{"formula": "RbScS2", "sg": "R3m", "xc": "DFT-HSE06", "remark": "doubtful", "m_h* (harmonic average over directions) [mₑ]": 0.558}
{"formula": "YScC3N6", "sg": "P21/m", "case": "2 + 2 superlattice", "xc": "DFT-r2SCAN", "m_h* (harmonic average over directions) [mₑ]": 1.567, "median energy of optical transitions [eV]": 6.674}
{"formula": "YSF", "sg": "C2/m", "xc": "DFT-PBEsol", "remark": "doubtful", "m_h* (harmonic average over directions) [mₑ]": 1.044}
{"formula": "La2SeSF2", "sg": "P4mm", "case": "1 + 1 superlattice", "xc": "DFT-PBEsol", "m_h* (harmonic average over directions) [mₑ]": 0.518}
{"formula": "NaCuMnTeSe", "sg": "P3m1", "case": "1 + 1 superlattice", "xc": "DFT-r2SCAN", "m_h* (harmonic average over directions) [mₑ]": 0.323, "highest spin magnetic moment among all atomic sites [μB]": 4.341}
{"formula": "Cs2AuCuTeSe", "sg": "C2/m", "case": "2 + 2 superlattice", "xc": "DFT-HSE06", "m_h* (harmonic average over directions) [mₑ]": 0.724}
{"formula": "BaSr2TeSeS", "sg": "P1", "case": "1 + 1 superlattice", "xc": "DFT-PBEsol", "m_h* (harmonic average over directions) [mₑ]": 0.465}
{"formula": "ordered AgAl0.5Ga0.5O2", "sg": "R-3m", "case": "1 + 1 superlattice", "xc": "DFT-HSE06", "remark": "doubtful", "m_h* (harmonic average over directions) [mₑ]": 0.750}
{"formula": "Rb2Pt3Se2S2", "sg": "Cmmm", "case": "2 + 2 superlattice", "xc": "MS2", "m_h* (harmonic average over directions) [mₑ]": 1.182}
{"formula": "HfSiC2", "sg": "Pmc21", "xc": "DFT-r2SCAN", "m_h* (harmonic average over directions) [mₑ]": 0.444}
{"formula": "Cs6TeSe5", "sg": "P31m", "xc": "WC", "m_h* (harmonic average over directions) [mₑ]": 1.735}
{"formula": "chalcopyrite ZnSiAs2", "xc": "DFT-PBEsol", "m_h* (harmonic average over directions) [mₑ]": 0.151}
{"formula": "CsLaS2", "sg": "R-3m", "xc": "DFT-r2SCAN", "remark": "doubtful", "m_h* (harmonic average over directions) [mₑ]": 0.845}
{"formula": "ordered Cs0.75Rb0.25SnSb", "sg": "Cm", "xc": "r2SCAN-L", "m_h* (harmonic average over directions) [mₑ]": 0.286}
{"formula": "Cs2PdBiSb", "sg": "C2/m", "case": "2 + 2 superlattice", "xc": "SG4", "m_h* (harmonic average over directions) [mₑ]": 0.954}
{"formula": "SnSe2", "sg": "I-42d", "xc": "mBJ", "m_h* (harmonic average over directions) [mₑ]": 0.753}
{"formula": "rutile SnO2", "sg": "P42/mnm", "xc": "DFT-r2SCAN", "m_h* (harmonic average over directions) [mₑ]": 1.426}
{"formula": "MgAl2Se2S2", "sg": "C2", "case": "1 + 1 superlattice", "xc": "v2-sregTM", "m_h* (harmonic average over directions) [mₑ]": 1.255}
{"formula": "KNbO3", "sg": "Amm2", "xc": "DFT-PBEsol", "remark": "doubtful", "m_h* (harmonic average over directions) [mₑ]": 1.592}
{"formula": "RbAuC2", "sg": "P42/mmc", "xc": "DFT-PBEsol", "remark": "doubtful", "m_h* (harmonic average over directions) [mₑ]": 0.677}
{"formula": "ordered Ge0.25Si0.75", "sg": "I-42d", "xc": "SCAN", "m_h* (harmonic average over directions) [mₑ]": 0.199}
{"formula": "CsKNb2N4", "sg": "F-43m", "xc": "SCAN", "remark": "doubtful", "m_h* (harmonic average over directions) [mₑ]": 0.514}
{"formula": "Zn4S2TeSe", "sg": "P2221", "case": "2 + 2 superlattice", "xc": "SCAN+rVV10", "m_h* (harmonic average over directions) [mₑ]": 0.336}
{"formula": "MgSnSb2", "sg": "I-42d", "xc": "DFT-PBEsol", "m_h* (harmonic average over directions) [mₑ]": 0.083}